When an O atom (bonded to 1 In and 3 Zn; 2.60 Å from the defect) at interstitial H (charge +1; as a hydroxyl; nearest metals Zn at 2.3 Å, Ga at 2.4 Å, Zn at 2.8 Å, Zn at 2.9 Å and Zn at 3.1 Å) in amorphous InGaZnO4 of low density (5.53 g/cm³) is calculated with r²SCAN (remark: not checked against measurements; a learned potential made the glass; without the cell's charged background, about 0.2 eV higher per unit of positive charge; with the core hole its sign may differ), the initial-state O 1s binding-energy shift (relative to its element's mean in the defect-free film) is -0.16 eV and the initial-state O 1s binding-energy shift (relative to the same atom without the defect) is 0.24 eV.
When an O atom (bonded to 2 In and 1 Zn; 3.71 Å from the defect) at an O vacancy holding one H (charge +1; as H on metal; the missing O was bonded to 3 In and 1 Zn; nearest metals Zn at 2.1 Å, In at 2.1 Å, In at 2.6 Å, In at 3.1 Å and In at 3.2 Å) in amorphous In-Zn mixed oxide with a molar In-to-Zn ratio of 1:2 is calculated with r²SCAN (remark: not checked against measurements; a learned potential made the glass; without the cell's charged background, about 0.2 eV higher per unit of positive charge; with the core hole its sign may differ), the initial-state O 1s binding-energy shift (relative to its element's mean in the defect-free film) is -0.35 eV and the initial-state O 1s binding-energy shift (relative to the same atom without the defect) is -0.01 eV.
We ran r²SCAN on an O atom (bonded to 2 Ga and 1 Zn; 3.28 Å from the defect) at an O vacancy (charge 0; the missing O was bonded to 1 In and 2 Ga; nearest metals In at 1.6 Å, Ga at 1.7 Å, Ga at 2.9 Å, In at 3.1 Å and Zn at 3.4 Å) in amorphous In-Ga-Zn oxide (In:Ga:Zn = 1:2:1) (remark: not checked against measurements; a learned potential made the glass; includes a lasting rearrangement of the glass; with the core hole its sign may differ) and found that its initial-state O 1s binding-energy shift (relative to its element's mean in the defect-free film) is -0.16 eV and its initial-state O 1s binding-energy shift (relative to the same atom without the defect) is -0.28 eV.
When an O atom (bonded to 2 In and 2 Zn; 3.39 Å from the defect) at an O vacancy (charge +2; the missing O was bonded to 4 Zn; nearest metals Zn at 2.4 Å, Zn at 2.5 Å, Zn at 2.6 Å, Zn at 2.6 Å and Zn at 3.3 Å) in amorphous In-Zn mixed oxide with a molar In-to-Zn ratio of 1:3 is calculated with r²SCAN (remark: not checked against measurements; a learned potential made the glass; includes a lasting rearrangement of the glass; without the cell's charged background, about 0.2 eV higher per unit of positive charge; with the core hole its sign may differ), the initial-state O 1s binding-energy shift (relative to its element's mean in the defect-free film) is 0.20 eV and the initial-state O 1s binding-energy shift (relative to the same atom without the defect) is 0.21 eV.
We ran r²SCAN on an O atom (bonded to 1 Ga and 2 Zn; 2.56 Å from the defect) at interstitial H (charge +1; as a hydroxyl; nearest metals Zn at 2.3 Å, Zn at 2.5 Å, Zn at 2.5 Å, In at 2.6 Å and Ga at 2.7 Å) in amorphous phase of In-Ga-Zn-O with 1:1:4 cation stoichiometry (remark: not checked against measurements; a learned potential made the glass; without the cell's charged background, about 0.2 eV higher per unit of positive charge; with the core hole its sign may differ) and found that its initial-state O 1s binding-energy shift (relative to its element's mean in the defect-free film) is 0.23 eV and its initial-state O 1s binding-energy shift (relative to the same atom without the defect) is -0.01 eV.
We ran r²SCAN on an O atom (neighbours Ga at 1.85 Å (which has 5 O), Ga at 1.93 Å (4 O), In at 2.09 Å (6 O); 3.81 Å from the defect) at interstitial H (charge -1; as H on metal; nearest metals In at 1.8 Å, Ga at 1.9 Å, Ga at 3.2 Å, In at 3.3 Å and Ga at 3.7 Å) in amorphous In-Ga mixed oxide with a molar In-to-Ga ratio of 1:2 (remark: not checked against measurements; a learned potential made the glass; usually not the lowest form at this charge; without the cell's charged background, about 0.2 eV higher per unit of positive charge; with the core hole its sign may differ) and found that its initial-state O 1s binding-energy shift (relative to its element's mean in the defect-free film) is -0.59 eV and its initial-state O 1s binding-energy shift (relative to the same atom without the defect) is -0.42 eV.
When an O atom (bonded to 1 In and 2 Ga; 3.52 Å from the defect) at interstitial H (charge +1; as a hydroxyl; nearest metals In at 2.4 Å, Ga at 2.5 Å, In at 2.6 Å, Ga at 3.0 Å and Ga at 3.4 Å) in amorphous In-Ga mixed oxide with a molar In-to-Ga ratio of 1:5 is calculated with r²SCAN (remark: not checked against measurements; a learned potential made the glass; without the cell's charged background, about 0.2 eV higher per unit of positive charge; with the core hole its sign may differ), the initial-state O 1s binding-energy shift (relative to its element's mean in the defect-free film) is 0.24 eV and the initial-state O 1s binding-energy shift (relative to the same atom without the defect) is 0.27 eV.
We ran r²SCAN on an O atom (bonded to 1 In and 2 Ga; to 2 In and 1 Ga without the defect; 2.92 Å from the defect) at interstitial H (charge -1; as a hydroxyl; nearest metals Ga at 2.5 Å, In at 2.6 Å, In at 2.9 Å, Ga at 3.0 Å and In at 3.1 Å) in amorphous In-Ga mixed oxide with a molar In-to-Ga ratio of 3:1 (remark: not checked against measurements; a learned potential made the glass; metals trap two of the electrons, and in HSE06 such forms are almost never as stable as charge +1; without the cell's charged background, about 0.2 eV higher per unit of positive charge; with the core hole its sign may differ) and found that its initial-state O 1s binding-energy shift (relative to its element's mean in the defect-free film) is -0.27 eV and its initial-state O 1s binding-energy shift (relative to the same atom without the defect) is -0.56 eV.